Computed values

Crystal  Case  Method  Remark  Result
gas-phase reaction AlMe2(NC4H8) → AlMe2 + NC4H8  NC4H8: pyrrolidino  r2SCAN-D4//PBE0-D3(BJ)  not checked against measurements  bond dissociation enthalpy, ΔH_298 360.8 kJ/mol
the gas-phase reaction ZrCpI3 → ZrCpI2 + I  -  ωB97M(2)//PBE0-D3(BJ)  not checked against measurements  bond dissociation enthalpy, ΔH_298 316.5 kJ/mol
gas-phase reaction SiH3(iBu) → SiH3 + iBu  -  ωB97M(2)//PBE0-D3(BJ)  -  bond dissociation enthalpy, ΔH_298 361.7 kJ/mol
gas-phase reaction InF3(PH3) → InF3 + PH3  -  CCSD(T)//PBE0-D3(BJ)  -  bond dissociation enthalpy, ΔH_298 82.3 kJ/mol
gas-phase reaction In(CF3)Cl2 → In(CF3)Cl + Cl  -  r2SCAN-D4//PBE0-D3(BJ)  not checked against measurements  bond dissociation enthalpy, ΔH_298 358.1 kJ/mol
the gas-phase reaction Sn(OMe)2 → Sn(OMe) + OMe  -  CCSD(T)//PBE0-D3(BJ)  not checked against measurements  bond dissociation enthalpy, ΔH_298 345.6 kJ/mol
gas-phase reaction AlMe2(CH2tBu) → AlMe2 + CH2tBu  -  PBE0-D3(BJ)  not checked against measurements  bond dissociation enthalpy, ΔH_298 314.0 kJ/mol; ΔS(298 K, 1 bar) for the reaction 185 J/(mol K)
gas-phase reaction Mg(nacnac)2 → Mg(nacnac) + nacnac  nacnac: N,N'-dimethyl-2,4-pentanediiminato  ωB97M-V//PBE0-D3(BJ)  not checked against measurements  bond dissociation enthalpy, ΔH_298 472.5 kJ/mol; free energy change ΔG for the reaction at 298 K, 1 bar 407 kJ/mol; free energy change ΔG for the reaction at 500 K, 1 bar 361 kJ/mol; free energy change ΔG for the reaction at 700 K, 1 bar 315 kJ/mol
the gas-phase reaction Ni(CO)3(thf) → Ni(CO)3 + THF  thf: tetrahydrofuran  r2SCAN-D4//PBE0-D3(BJ)  this method missed its lab check  bond dissociation enthalpy, ΔH_298 53.6 kJ/mol
the gas-phase reaction HfEt(NMe2)3 → Hf(NMe2)3 + Et  -  r2SCAN-D4//PBE0-D3(BJ)  not checked against measurements  bond dissociation enthalpy, ΔH_298 281.0 kJ/mol
the gas-phase reaction InMe3(NH3) → InMe3 + NH3  -  ωB97M-V//PBE0-D3(BJ)  this method missed its lab check  bond dissociation enthalpy, ΔH_298 61.1 kJ/mol; free energy change ΔG for the reaction at 298 K, 1 bar 23 kJ/mol; free energy change ΔG for the reaction at 500 K, 1 bar -5 kJ/mol; free energy change ΔG for the reaction at 700 K, 1 bar -31 kJ/mol
gas-phase reaction Pt(hfac)2 → Pt(hfac) + hfac  hfac: hexafluoroacetylacetonato  ωB97M(2)//PBE0-D3(BJ)  not checked against measurements  bond dissociation enthalpy, ΔH_298 491.7 kJ/mol
gas-phase reaction GaF2 → GaF + F  -  ωB97M-V//PBE0-D3(BJ)  not checked against measurements  bond dissociation enthalpy, ΔH_298 275.3 kJ/mol; free energy change ΔG for the reaction at 298 K, 1 bar 243 kJ/mol; free energy change ΔG for the reaction at 500 K, 1 bar 221 kJ/mol; free energy change ΔG for the reaction at 700 K, 1 bar 199 kJ/mol
gas-phase reaction BCl(NH2)2 → BCl(NH2) + NH2  -  PBE0-D3(BJ)  not checked against measurements  bond dissociation enthalpy, ΔH_298 524.8 kJ/mol; ΔS(298 K, 1 bar) for the reaction 170 J/(mol K)
the gas-phase reaction TiF3(OH) → TiF2(OH) + F  -  PBE0-D3(BJ)  -  bond dissociation enthalpy, ΔH_298 545.0 kJ/mol; ΔS(298 K, 1 bar) for the reaction 142 J/(mol K)
the gas-phase reaction InH2(OMe) → InH2 + OMe  -  PBE0-D3(BJ)  not checked against measurements  bond dissociation enthalpy, ΔH_298 306.1 kJ/mol; ΔS(298 K, 1 bar) for the reaction 150 J/(mol K)
gas-phase reaction IrCp(CO)2 → IrCp(CO) + CO  -  ωB97M-V//PBE0-D3(BJ)  not checked against measurements; a ground state's spin is unsure  bond dissociation enthalpy, ΔH_298 271.4 kJ/mol; free energy change ΔG for the reaction at 298 K, 1 bar 222 kJ/mol; free energy change ΔG for the reaction at 500 K, 1 bar 187 kJ/mol; free energy change ΔG for the reaction at 700 K, 1 bar 153 kJ/mol
gas-phase reaction MnEt(CO)5 → MnEt(CO)4 + CO  -  r2SCAN-D4//PBE0-D3(BJ)  this method missed its lab check  bond dissociation enthalpy, ΔH_298 109.3 kJ/mol
gas-phase reaction TeMe(iBu) → TeMe + iBu  -  r2SCAN-D4//PBE0-D3(BJ)  spin-orbit coupling is treated only roughly  bond dissociation enthalpy, ΔH_298 194.7 kJ/mol
gas-phase reaction Sb(NMe2)2 → Sb(NMe2) + NMe2  -  CCSD(T)//PBE0-D3(BJ)  not checked against measurements; a ground state's spin is unsure  bond dissociation enthalpy, ΔH_298 206.6 kJ/mol
gas-phase reaction SnCl2(CO) → SnCl2 + CO  -  ωB97M(2)//PBE0-D3(BJ)  not checked against measurements; a ligand is only loosely held  bond dissociation enthalpy, ΔH_298 15.2 kJ/mol
gas-phase reaction MoCl2 → MoCl + Cl  -  r2SCAN-D4//PBE0-D3(BJ)  -  bond dissociation enthalpy, ΔH_298 386.4 kJ/mol
the gas-phase reaction SnCl2(OH)2 → SnCl(OH)2 + Cl  -  PBE0-D3(BJ)  -  bond dissociation enthalpy, ΔH_298 351.9 kJ/mol; ΔS(298 K, 1 bar) for the reaction 132 J/(mol K)
gas-phase reaction YCl2(OiPr) → YCl2 + OiPr  -  ωB97M-V//PBE0-D3(BJ)  not checked against measurements  bond dissociation enthalpy, ΔH_298 499.3 kJ/mol; free energy change ΔG for the reaction at 298 K, 1 bar 452 kJ/mol; free energy change ΔG for the reaction at 500 K, 1 bar 417 kJ/mol; free energy change ΔG for the reaction at 700 K, 1 bar 382 kJ/mol
the gas-phase reaction GeCl2(NCMe) → GeCl2 + MeCN  NCMe: acetonitrile  PBE0-D3(BJ)  not checked against measurements  bond dissociation enthalpy, ΔH_298 45.2 kJ/mol; ΔS(298 K, 1 bar) for the reaction 117 J/(mol K)
the gas-phase reaction AlEt3(thf) → AlEt3 + THF  thf: tetrahydrofuran  PBE0-D3(BJ)  this method missed its lab check  bond dissociation enthalpy, ΔH_298 92.8 kJ/mol; ΔS(298 K, 1 bar) for the reaction 174 J/(mol K)
gas-phase reaction Cu(iPr-amd) → Cu + iPr-amd  iPr-amd: N,N'-diisopropylacetamidinato  PBE0-D3(BJ)  not checked against measurements  bond dissociation enthalpy, ΔH_298 247.7 kJ/mol; ΔS(298 K, 1 bar) for the reaction 133 J/(mol K)
gas-phase reaction SnCl3 → SnCl2 + Cl  -  PBE0-D3(BJ)  -  bond dissociation enthalpy, ΔH_298 189.4 kJ/mol; ΔS(298 K, 1 bar) for the reaction 123 J/(mol K)
gas-phase reaction Ti(NMe2)3(OtBu) → Ti(NMe2)2(OtBu) + NMe2  -  ωB97M(2)//PBE0-D3(BJ)  not checked against measurements  bond dissociation enthalpy, ΔH_298 333.1 kJ/mol
the gas-phase reaction Hf(NMe2)3(SMe) → Hf(NMe2)3 + SMe  -  PBE0-D3(BJ)  not checked against measurements  bond dissociation enthalpy, ΔH_298 382.6 kJ/mol; ΔS(298 K, 1 bar) for the reaction 161 J/(mol K)
gas-phase reaction SrCp2 → SrCp + Cp  -  ωB97M-V//PBE0-D3(BJ)  not checked against measurements  bond dissociation enthalpy, ΔH_298 383.2 kJ/mol; free energy change ΔG for the reaction at 298 K, 1 bar 332 kJ/mol; free energy change ΔG for the reaction at 500 K, 1 bar 295 kJ/mol; free energy change ΔG for the reaction at 700 K, 1 bar 259 kJ/mol
gas-phase reaction WO(NH2)4 → WO(NH2)3 + NH2  -  ωB97M-V//PBE0-D3(BJ)  not checked against measurements  bond dissociation enthalpy, ΔH_298 279.4 kJ/mol; free energy change ΔG for the reaction at 298 K, 1 bar 225 kJ/mol; free energy change ΔG for the reaction at 500 K, 1 bar 188 kJ/mol; free energy change ΔG for the reaction at 700 K, 1 bar 151 kJ/mol